Calculated properties

[DFT (PBEsol)] Rh5Ni2 (space group I4/mmm), at 6 GPa: cell volume per atom = 12 Å^3/atom
[optB88-vdW] PdIr2Si2 (space group P-3m1): cell volume per atom = 15 Å^3/atom
[PET-OMat-S (machine-learned potential)] MgCd2Hg2Te5 (space group Imm2, no. 44): cell volume per atom = 36 Å^3/atom
[hybrid DFT (HSE06)] Rb3KIn4P4H4 (space group R3m, no. 160): cell volume per atom = 25 Å^3/atom